Calculated properties

gas-phase abstraction from WF6 by SiCl3 to form WF5 and SiCl3F by PBE0-D3(BJ)//ωB97X-D3(BJ) (remark: the same calculation in ωB97M-V missed its lab check on transition metals' reaction enthalpies; strong spin-orbit coupling is left out) => 298 K reaction enthalpy -128.5 kJ/mol